Crystal  Symmetry  Functional  Remark  Result
NaYSeTe  I212121  GGA-PBEsol  doubtful  harmonic mean of the directional hole effective masses 0.576 mₑ
Bi2ScO4F  C2/m  r²SCAN+D3(BJ)-ATM  doubtful  harmonic mean of the directional hole effective masses 0.981 mₑ
AlInSi2O7  C2  r²SCAN+rVV10  doubtful  harmonic mean of the directional hole effective masses 2.251 mₑ
TiAsPS6  R3, rhombohedral  r²SCAN+D3(BJ)  -  harmonic mean of the directional hole effective masses 1.308 mₑ; highest zone-center phonon frequency of the computed cell 559.9 1/cm; ΔE_mix vs. R3 TiP2S6 and R3 TiAs2S6 4.351 meV/atom
InTl2CsBr4  P2/m, monoclinic  r2SCAN meta-GGA  doubtful  harmonic mean of the directional hole effective masses 0.456 mₑ
Ir2As2TeSe  P2_1, monoclinic  r2SCAN meta-GGA  -  harmonic mean of the directional hole effective masses 0.414 mₑ; highest zone-center phonon frequency of the computed cell 267.2 1/cm; ΔE_mix vs. P213 IrAsTe and P213 IrAsSe 27.40 meV/atom
Na2Mg2PBi  P4mm  r²SCAN+D4  doubtful  harmonic mean of the directional hole effective masses 0.421 mₑ
HfAg3KSe4  P-43m, cubic  GGA-PBEsol  -  harmonic mean of the directional hole effective masses 0.638 mₑ; modulus of rigidity (Hill average) 3.25 GPa; Young's modulus E in the Hill approximation 9.45 GPa; elastic stiffness constant C11 52.56 GPa; elastic stiffness constant C12 25.83 GPa
HfNa2F6  P-62m, hexagonal  TASK  doubtful  harmonic mean of the directional hole effective masses 5.767 mₑ
Cd5S4Te  I-4, tetragonal  BLYP+D3(BJ)  -  harmonic mean of the directional hole effective masses 0.265 mₑ
PdRb2H2  I4/mmm, tetragonal  GGA-PBEsol  -  harmonic mean of the directional hole effective masses 1.924 mₑ; modulus of rigidity (Hill average) 8.39 GPa; Young's modulus E in the Hill approximation 21.54 GPa; elastic stiffness constant C11 29.92 GPa; elastic stiffness constant C12 13.81 GPa
SnSr4S5  I4/mmm, tetragonal  r2SCAN meta-GGA  -  harmonic mean of the directional hole effective masses 0.169 mₑ
CdAu2SiSe2Te2  C2, monoclinic  SCAN+rVV10  -  harmonic mean of the directional hole effective masses 0.206 mₑ
Ca2V2O7  C2/m  GGA-PBEsol  doubtful  harmonic mean of the directional hole effective masses 3.858 mₑ
ScYS3  C2/m, monoclinic  r²SCAN+rVV10  -  harmonic mean of the directional hole effective masses 1.033 mₑ; ΔE_mix vs. P-3m1 Sc2S3 and P-3m1 Y2S3 16.30 meV/atom
Zn2Be2MgSe5  R3m, rhombohedral  TASK  -  harmonic mean of the directional hole effective masses 0.478 mₑ
NbTaIn2O8  P2, monoclinic  N12  doubtful  harmonic mean of the directional hole effective masses 2.148 mₑ
LiCsS  R-3m, rhombohedral  GGA-PBEsol  doubtful  harmonic mean of the directional hole effective masses 2.084 mₑ
GaAsSe4  P-42c, tetragonal  r²SCAN+D3(BJ)  -  harmonic mean of the directional hole effective masses 0.609 mₑ
Al4InSb5  Imm2, orthorhombic  AK13  -  harmonic mean of the directional hole effective masses 0.265 mₑ
Sc4Si3GeO14  Pm  r²SCAN+rVV10  doubtful  harmonic mean of the directional hole effective masses 2.522 mₑ
ZrCaO3  R-3, rhombohedral  r2SCAN meta-GGA  doubtful  harmonic mean of the directional hole effective masses 2.517 mₑ
HfTeH2  R3m, rhombohedral  mBEEF  -  harmonic mean of the directional hole effective masses 0.281 mₑ
AlLiRb2F6  P-3m1, trigonal  r2SCAN meta-GGA  -  harmonic mean of the directional hole effective masses 6.762 mₑ